{"formula": "In3AlP3Sb", "sg": "Cm", "case": "As substituting for Sb, 1 in 4", "xc": "HSE06", "calculated widest gap near the Fermi level [eV]": 1.198, "calculated gap between filled and empty levels [eV]": 1.198}
{"formula": "zinc gallate spinel", "case": "Pb on the Ga site, 1 in 8", "xc": "HSE06", "calculated widest gap near the Fermi level [eV]": 2.463, "calculated gap between filled and empty levels [eV]": 0.000}
{"formula": "In4Se3S", "sg": "Pm", "xc": "evGW0@r2SCAN", "calculated widest gap near the Fermi level [eV]": 1.444, "calculated gap between filled and empty levels [eV]": 1.444}
{"formula": "Rb4CuSi2O7", "sg": "P-1", "case": "S substituting for O (site 3 of 4), 1 in 14", "xc": "DD-RSH-CAM", "calculated widest gap near the Fermi level [eV]": 6.137, "calculated gap between filled and empty levels [eV]": 6.137, "net spin moment of the cell [μB]": 2, "largest spin moment on one atom [μB]": 0.840}
{"formula": "germanium telluride", "case": "neutral Te vacancy in a sheet, 36-atom cell", "xc": "HSE06", "calculated widest gap near the Fermi level [eV]": 0.295, "calculated gap between filled and empty levels [eV]": 0.295}
{"formula": "SrZnC2N4", "sg": "P21/m", "case": "neutral Zn vacancy, 32-atom cell", "xc": "HSE06", "calculated widest gap near the Fermi level [eV]": 3.386, "calculated gap between filled and empty levels [eV]": 0.441, "net spin moment of the cell [μB]": 2, "largest spin moment on one atom [μB]": 0.161}
{"formula": "BaLa2O4", "sg": "Cmcm", "case": "neutral La-on-Ba antisite, 28-atom cell", "xc": "HSE06", "calculated widest gap near the Fermi level [eV]": 3.667, "calculated gap between filled and empty levels [eV]": 0.000}
{"formula": "Li2Cu2TiS4", "sg": "I-42m", "case": "neutral Cu vacancy, 36-atom cell", "xc": "r2SCAN", "calculated widest gap near the Fermi level [eV]": 1.796, "calculated gap between filled and empty levels [eV]": 0.000}
{"formula": "FrRb2Br3", "sg": "P-3m1", "case": "neutral Fr vacancy, 24-atom cell", "xc": "DD-RSH-CAM", "remark": "doubtful: the run may have ended in a false, metastable or unconverged electronic or spin state", "calculated widest gap near the Fermi level [eV]": 6.346, "calculated gap between filled and empty levels [eV]": 0.000}
{"formula": "Fr2GeP2", "sg": "Ibam", "case": "neutral P vacancy, 30-atom cell", "xc": "HSE06", "calculated widest gap near the Fermi level [eV]": 0.857, "calculated gap between filled and empty levels [eV]": 0.857, "net spin moment of the cell [μB]": 1, "largest spin moment on one atom [μB]": 0.170}
{"formula": "POF", "sg": "P21", "xc": "LDA", "calculated widest gap near the Fermi level [eV]": 3.705, "calculated gap between filled and empty levels [eV]": 3.705}
{"formula": "Bi3SbS2Te4", "sg": "P1", "case": "neutral Te vacancy (next to 1 Bi and 2 Sb), 30-atom cell", "xc": "HSE06+D3(BJ)", "calculated widest gap near the Fermi level [eV]": 0.867, "calculated gap between filled and empty levels [eV]": 0.867}
{"formula": "Pb3Sn3Se2Te4", "sg": "P-1", "xc": "HSE06", "calculated widest gap near the Fermi level [eV]": 0.457, "calculated gap between filled and empty levels [eV]": 0.457}
{"formula": "trigonal GST-147", "xc": "PBEsol", "calculated widest gap near the Fermi level [eV]": 0.206, "calculated gap between filled and empty levels [eV]": 0.206, "experiment": "GeSb4Te7 (amorphous): optical gap = 0.5 eV (film, optical transmission)"}
{"formula": "MgPb2S2Se", "sg": "P3m1", "xc": "HSE06", "calculated widest gap near the Fermi level [eV]": 0.963, "calculated gap between filled and empty levels [eV]": 0.963}
{"formula": "WSTe", "case": "neutral Te on the W site (12-fold site) in a sheet, 36-atom cell", "xc": "HISS+SOC", "calculated widest gap near the Fermi level [eV]": 0.660}
{"formula": "titanium trisulfide", "case": "neutral S on the Ti site in a sheet, 32-atom cell", "xc": "TASK", "calculated widest gap near the Fermi level [eV]": 0.303, "calculated gap between filled and empty levels [eV]": 0.303}
{"formula": "anatase titanium dioxide", "sg": "I41/amd", "case": "Sc on the Ti site, 1 in 10", "xc": "r2SCAN+D3(BJ)", "calculated widest gap near the Fermi level [eV]": 2.647, "calculated gap between filled and empty levels [eV]": 0.000, "experiment": "undoped TiO2 (anatase, I41/amd): band gap = 3.2 eV (bulk value)"}
{"formula": "K2B2Se7", "sg": "P-1", "case": "neutral B on the Se site (site 3 of 4), 44-atom cell", "xc": "HSE06", "calculated widest gap near the Fermi level [eV]": 1.974, "calculated gap between filled and empty levels [eV]": 1.974, "net spin moment of the cell [μB]": 1, "largest spin moment on one atom [μB]": 0.258}
{"formula": "Sc2InAlN4", "sg": "R3m", "case": "C on the N site (next to 3 Al and 3 In), 1 in 16", "xc": "HSE06", "remark": "doubtful: a missing or small moment may come from starting with too little spin, or none", "calculated widest gap near the Fermi level [eV]": 1.564, "net spin moment of the cell [μB]": 0.000, "largest spin moment on one atom [μB]": 0.000}
{"formula": "CsMgAgS2", "sg": "Cmme", "xc": "HSE06", "calculated widest gap near the Fermi level [eV]": 3.363, "calculated gap between filled and empty levels [eV]": 3.363}
{"formula": "Cd4SSe3", "sg": "Pmm2", "case": "Cl on the S site, 1 in 4", "xc": "vdW-DF2", "calculated widest gap near the Fermi level [eV]": 0.339, "calculated gap between filled and empty levels [eV]": 0.000}
{"formula": "Zn2SSe", "sg": "Cm", "case": "neutral Zn vacancy (site 2 of 6), 24-atom cell", "xc": "WC", "calculated widest gap near the Fermi level [eV]": 1.656, "calculated gap between filled and empty levels [eV]": 0.000}
{"formula": "Hf2PtSe4Te2", "case": "neutral Pt-on-Se antisite (site 3 of 4) in a sheet, 27-atom cell", "xc": "HSE06", "calculated widest gap near the Fermi level [eV]": 0.476, "calculated gap between filled and empty levels [eV]": 0.476}